First-principles data

crystal & space group & system & theory & remark & result \\
\hline
tetragonal PbSiP$_2$ & I$\bar{4}$2d, no. 122 & - & LDA & - & density of electronic states g(E) within roughly 0.2 eV on either side of the Fermi level 0.029 states/eV per atom \\
HfPt2S2Se4 & P3m1 & at 1 GPa & rev-vdW-DF2 & - & density of electronic states g(E) within roughly 0.2 eV on either side of the Fermi level 0.108 states/eV per atom \\
cubic TaIrCo$_4$ & F$\bar{4}$3m, no. 216 & under biaxial strain of -0.75% in the (001) plane & HISS & doubtful: the cells may be in different spin or electronic states, so their differences needn't come from the stated change & density of electronic states g(E) within roughly 0.2 eV on either side of the Fermi level 0.330 states/eV per atom; spin polarization around the Fermi energy -73.14 %; maximum atom-resolved spin moment 2.093 Bohr magnetons \\
triclinic Sn$_3$SiC$_2$ & P1, no. 1 & pressurized to 5 GPa & GGA-PBEsol & - & density of electronic states g(E) within roughly 0.2 eV on either side of the Fermi level 0.190 states/eV per atom \\
trigonal barium digermanide & P$\bar{3}$m1, no. 164 & - & LDA (VWN)+SOC & - & density of electronic states g(E) within roughly 0.2 eV on either side of the Fermi level 0.142 states/eV per atom \\
orthorhombic Ga$_2$AlAs$_3$ & F222, no. 22 & cell parameters taken from Ga$_2$AlSb$_3$ & GGA-PBEsol & - & density of electronic states g(E) within roughly 0.2 eV on either side of the Fermi level 0.399 states/eV per atom \\
tetragonal NpPSe & P4/nmm, no. 129 & - & PBEsol+SOC & - & density of electronic states g(E) within roughly 0.2 eV on either side of the Fermi level 1.762 states/eV per atom; maximum atom-resolved spin moment 2.998 Bohr magnetons; maximum absolute local orbital moment 2.757 Bohr magnetons \\
Ta5Cr & P-3m1 & - & GGA-PBEsol & - & density of electronic states g(E) within roughly 0.2 eV on either side of the Fermi level 1.170 states/eV per atom \\
tetragonal FeNi$_5$ & P4/mmm, no. 123 & under biaxial strain of +1% in the (001) plane & EV93 & - & density of electronic states g(E) within roughly 0.2 eV on either side of the Fermi level 1.176 states/eV per atom; spin polarization around the Fermi energy -72.91 %; maximum atom-resolved spin moment 2.679 Bohr magnetons \\
tetragonal Zr$_8$W & I4/mmm, no. 139 & under biaxial strain of +1% in the (001) plane & GGA-PBEsol & - & density of electronic states g(E) within roughly 0.2 eV on either side of the Fermi level 1.508 states/eV per atom; strain energy 1.300 meV/atom; average in-plane stress (tensile positive) 1.086 GPa \\
rhombohedral V$_2$CAs$_2$ & R$\bar{3}$m, no. 166 & - & rev-vdW-DF2 & doubtful: the average over energy may be far from the value at the Fermi level itself, and can even change the other way & density of electronic states g(E) within roughly 0.2 eV on either side of the Fermi level 0.722 states/eV per atom \\
RuCu3Al6 & P3m1 & +2.4% shear strain between [1-100] and [0001] & LDA & - & density of electronic states g(E) within roughly 0.2 eV on either side of the Fermi level 0.206 states/eV per atom \\
cubic TiMo$_3$ & Fm$\bar{3}$m, no. 225 & pressurized to 5 GPa & WC & - & density of electronic states g(E) within roughly 0.2 eV on either side of the Fermi level 0.778 states/eV per atom; mean Fermi speed 5.843 10⁵ m/s \\
tetragonal Cu$_5$Zn$_4$Ga & P4/mmm, no. 123 & cell parameters taken from Cu$_5$Zn$_4$Sn & HISS & - & density of electronic states g(E) within roughly 0.2 eV on either side of the Fermi level 0.201 states/eV per atom \\
orthorhombic Ni$_2$Se & Cmcm, no. 63 & +2% [001] uniaxial strain, lateral dimensions fixed & r²SCAN & - & density of electronic states g(E) within roughly 0.2 eV on either side of the Fermi level 1.049 states/eV per atom \\
trigonal Hf$_2$LiNi$_3$Al$_2$ & P3m1, no. 156 & cell parameters taken from Hf$_2$PdNi$_3$Al$_2$ & GGA-PBEsol & - & density of electronic states g(E) within roughly 0.2 eV on either side of the Fermi level 0.631 states/eV per atom \\
orthorhombic Ta$_6$V$_2$Pt & Immm, no. 71 & - & r2SCAN+SOC & - & density of electronic states g(E) within roughly 0.2 eV on either side of the Fermi level 0.833 states/eV per atom \\
orthorhombic TaIr$_2$Co & Amm2, no. 38 & cell parameters taken from MoIr$_2$Co & HSE & - & density of electronic states g(E) within roughly 0.2 eV on either side of the Fermi level 0.288 states/eV per atom \\
B2 CoGa & Pm$\bar{3}$m, no. 221 & pressurized to 10 GPa & vdW-DF3-opt2 & - & density of electronic states g(E) within roughly 0.2 eV on either side of the Fermi level 0.674 states/eV per atom; mean Fermi speed 2.712 10⁵ m/s \\
trigonal HfSi$_2$C$_3$ & P3m1, no. 156 & - & r2SCAN+rVV10 & - & density of electronic states g(E) within roughly 0.2 eV on either side of the Fermi level 0.382 states/eV per atom \\
rhombohedral MgMoN$_2$ & R$\bar{3}$m, no. 166 & cell parameters taken from MgTiN$_2$ & r2SCAN+D3(BJ) & - & density of electronic states g(E) within roughly 0.2 eV on either side of the Fermi level 0.311 states/eV per atom; mean Fermi speed 4.102 10⁵ m/s \\
monoclinic Ag$_2$HgSiSe$_3$Te & Cm, no. 8 & under biaxial strain of +1.5% in the (010) plane & LDA & - & density of electronic states g(E) within roughly 0.2 eV on either side of the Fermi level 0.066 states/eV per atom \\
cubic AlMo$_3$ & Fm$\bar{3}$m, no. 225 & - & LDA (VWN)+SOC & - & density of electronic states g(E) within roughly 0.2 eV on either side of the Fermi level 0.832 states/eV per atom; mean Fermi speed 4.314 10⁵ m/s \\
SrAg2Pt & Cmcm & on the lattice of SrMg2Pt & r²SCAN & - & density of electronic states g(E) within roughly 0.2 eV on either side of the Fermi level 0.322 states/eV per atom \\
hexagonal Hf$_2$InP & P6$_3$/mmc, no. 194 & - & GGA-PBEsol & - & density of electronic states g(E) within roughly 0.2 eV on either side of the Fermi level 0.291 states/eV per atom \\
trigonal Sc$_2$CuIn$_3$ & P3m1, no. 156 & - & r²SCAN & - & density of electronic states g(E) within roughly 0.2 eV on either side of the Fermi level 0.219 states/eV per atom; Hill shear modulus 44.15 GPa; Young's modulus (Voigt–Reuss–Hill average) 110.6 GPa; elastic tensor component C$_{11}$ 143.4 GPa; elastic tensor component C$_{12}$ 66.22 GPa; elastic tensor component C$_{13}$ 39.55 GPa \\
LaPtGe2Si & I4mm & - & AM05 & - & density of electronic states g(E) within roughly 0.2 eV on either side of the Fermi level 0.270 states/eV per atom \\
Y4Au3Zn & P4/mmm & -1% biaxial strain in the (001) plane & SCAN+rVV10 & - & density of electronic states g(E) within roughly 0.2 eV on either side of the Fermi level 0.509 states/eV per atom \\
MnFe2MgN & P4/mmm & +2% biaxial strain in the (001) plane & HSE & - & density of electronic states g(E) within roughly 0.2 eV on either side of the Fermi level 0.265 states/eV per atom; spin polarization around the Fermi energy -65.02 %; maximum atom-resolved spin moment 3.084 Bohr magnetons \\
orthorhombic Co$_4$PtCu & Pmm2, no. 25 & - & GGA-PBEsol & - & density of electronic states g(E) within roughly 0.2 eV on either side of the Fermi level 0.964 states/eV per atom; spin polarization around the Fermi energy -62.97 %; maximum atom-resolved spin moment 1.754 Bohr magnetons \\
trigonal ScTi$_2$N$_3$ & P$\bar{3}$m1, no. 164 & cell parameters taken from ScHf$_2$N$_3$ & HSE03 & - & density of electronic states g(E) within roughly 0.2 eV on either side of the Fermi level 0.300 states/eV per atom \\
AsP3 & R3m & -2.25% biaxial strain in the (0001) plane, other dimensions held & r2SCAN+D3(BJ) & - & density of electronic states g(E) within roughly 0.2 eV on either side of the Fermi level 0.201 states/eV per atom; mean Fermi speed 6.355 10⁵ m/s; average in-plane stress (tensile positive) -4.753 GPa \\